Calculated properties

[r2SCAN+rVV10 with HSE06 band edges] SrSeO3 (space group P21/c), Li on Sr's site (remark: further charges may be stable): acceptor level (0/−1) above Ev = 1.33 eV, acceptor level (0/−1) below Ec = 4.56 eV
[r2SCAN with HSE06 band edges] dicalcium hexaborate (space group #14), Ca interstitial (Ca_i): double donor level (+2/+1) above Ev = 4.88 eV, double donor level (+2/+1) below Ec = 2.64 eV, donor level (+1/0) above Ev = 5.55 eV, donor level (+1/0) below Ec = 1.97 eV
[r2SCAN+rVV10 with HSE06 band edges] Ga2GeTe (space group #122), F-on-Te substitution (F_Te): transition level (+1/−1) above Ev = 0.48 eV, transition level (+1/−1) below Ec = 0.65 eV
[HSE06] silver ditungstate (space group #2), S-on-O substitution (S_O), 2i site at (0.17, 0.51, 0.7) (remark: further charges may be stable): transition level (+2/0) above Ev = 0.48 eV, transition level (+2/0) below Ec = 2.38 eV
[r2SCAN with HSE06 band edges] olivine-type calcium thiosilicate, vanadium-on-Ca substitution, crystallographic site 4c, frac. coords. [0.23, 0.25, 0.48]: double donor level (+2/+1) above Ev = 0.28 eV, double donor level (+2/+1) below Ec = 3.97 eV, donor level (+1/0) above Ev = 1.33 eV, donor level (+1/0) below Ec = 2.92 eV, acceptor level (0/−1) above Ev = 4.13 eV, acceptor level (0/−1) below Ec = 0.12 eV
[r2SCAN with HSE06 band edges] B-tantalum pentoxide, Pd interstitial defect (Pd_i) (remark: further charges may be stable): transition level (+4/+3) above Ev = 1.89 eV, transition level (+4/+3) below Ec = 2.81 eV, triple donor level (+3/+2) above Ev = 2.15 eV, triple donor level (+3/+2) below Ec = 2.54 eV, double donor level (+2/+1) above Ev = 2.66 eV, double donor level (+2/+1) below Ec = 2.03 eV
[HSE06] As4Ga2MgSn (space group #121), Al-on-Mg substitution (Al_Mg): donor level (+1/0) above Ev = 1.17 eV, donor level (+1/0) below Ec = 0.00 eV
[r2SCAN+rVV10 with HSE06 band edges] S2Sb (space group #12), vacancy on the S sublattice (V_S), 4i site at (0.42, 0, 0.45): transition level (0/−2) above Ev = 1.16 eV, transition level (0/−2) below Ec = 0.56 eV
[r2SCAN with HSE06 band edges] 4H-germanium, substitutional P (P_Ge), Wyckoff position 4f (1/3, 2/3, 0.16): donor level (+1/0) above Ev = 0.56 eV, donor level (+1/0) below Ec = 0.01 eV; vs experimental value: Ge (Fd-3m): defect level below the conduction band 12 meV (for P, donor ground state); Ge (diamond, Fd-3m): defect level below the conduction band 0.012 eV (for P, donor)
[r2SCAN with HSE06 band edges] Li5O5Ta (space group #12), H interstitial defect (H_i): transition level (+1/−1) above Ev = 3.18 eV, transition level (+1/−1) below Ec = 2.18 eV
[r2SCAN+rVV10 with HSE06 band edges] chalcopyrite silver gallium telluride, H interstitial defect (H_i): transition level (+1/−1) above Ev = 0.65 eV, transition level (+1/−1) below Ec = 0.60 eV
[HSE06] zinc-blende ZnSe (space group #216), pair made of a Li-on-Zn substitution and a Li-on-Zn substitution (Li_Zn–Li_Zn): transition level (0/−2) above Ev = 0.52 eV, transition level (0/−2) below Ec = 1.90 eV
[HSE06] clinoenstatite (MgSiO3) (space group P21/c), O vacancy, site 4e at 0.39 0.22 0.51 (remark: further charges may be stable): transition level (+2/0) above Ev = 3.24 eV, transition level (+2/0) below Ec = 3.50 eV, acceptor level (0/−1) above Ev = 6.60 eV, acceptor level (0/−1) below Ec = 0.13 eV
[HSE06] cuprous oxide (space group #224), O interstitial (O_i): double acceptor level (−1/−2) above Ev = 1.96 eV, double acceptor level (−1/−2) below Ec = 0.07 eV
[r2SCAN+rVV10 with HSE06 band edges] AsCsSe2 (space group #61), F-on-Se substitution (F_Se), crystallographic site 8c, frac. coords. [0.14, 0.03, 0.42]: acceptor level (0/−1) above Ev = 1.21 eV, acceptor level (0/−1) below Ec = 0.79 eV
[r2SCAN+rVV10 with HSE06 band edges] CdSc2Se4 (space group #227), Se interstitial (Se_i): donor level (+1/0) above Ev = 0.21 eV, donor level (+1/0) below Ec = 1.15 eV
[r2SCAN with HSE06 band edges] scheelite-type strontium tungstate, F-on-O substitution (F_O): donor level (+1/0) above Ev = 4.21 eV, donor level (+1/0) below Ec = 1.84 eV, acceptor level (0/−1) above Ev = 5.45 eV, acceptor level (0/−1) below Ec = 0.60 eV
[r2SCAN with HSE06 band edges] barium orthovanadate (space group #166), N-on-O substitution (N_O), crystallographic site 6c, frac. coords. [0, 0, 0.33] (remark: further charges may be stable): triple donor level (+3/+2) above Ev = 1.59 eV, triple donor level (+3/+2) below Ec = 3.79 eV, double donor level (+2/+1) above Ev = 1.79 eV, double donor level (+2/+1) below Ec = 3.59 eV, donor level (+1/0) above Ev = 2.31 eV, donor level (+1/0) below Ec = 3.07 eV
[r2SCAN with HSE06 band edges] Ag3AuSeS (space group I213), Er on Ag's site, site 12b at 0.86 0 0.25 (remark: further charges may be stable; 4f levels left out): double donor level (+2/+1) above Ev = 0.98 eV, double donor level (+2/+1) below Ec = 0.03 eV, donor level (+1/0) above Ev = 1.00 eV, donor level (+1/0) below Ec = 0.01 eV
[r2SCAN with HSE06 band edges] SrCuSbOSe2 (space group P21/m), F on O's site: donor level (+1/0) above Ev = 1.16 eV, donor level (+1/0) below Ec = 0.70 eV, acceptor level (0/−1) above Ev = 1.49 eV, acceptor level (0/−1) below Ec = 0.37 eV
[r2SCAN with HSE06 band edges] Ca2Hf7O16 (space group #148), antisite Ca on the Hf sublattice (Ca_Hf), at (0.0, 0.37, 0.89), Wyckoff 18f (remark: further charges may be stable): double acceptor level (−1/−2) above Ev = 1.39 eV, double acceptor level (−1/−2) below Ec = 4.58 eV
[r2SCAN with HSE06 band edges] scandium aluminate perovskite (space group #62), Mg-on-Sc substitution (Mg_Sc) (remark: further charges may be stable): acceptor level (0/−1) above Ev = 1.00 eV, acceptor level (0/−1) below Ec = 5.58 eV
[HSE06] Cd2MgTe4Zn (space group #82), Li-on-Cd substitution (Li_Cd), crystallographic site 2c, frac. coords. [0, 0.5, 0.25]: acceptor level (0/−1) above Ev = 0.10 eV, acceptor level (0/−1) below Ec = 2.04 eV
[r2SCAN] monoclinic gallium oxide, vacancy on the Ga sublattice (V_Ga) (remark: the host may rearrange around v_Ga(-2); v_Ga can rearrange into a lower defect): double acceptor level (−1/−2) above Ev = 1.30 eV, triple acceptor level (−2/−3) above Ev = 1.25 eV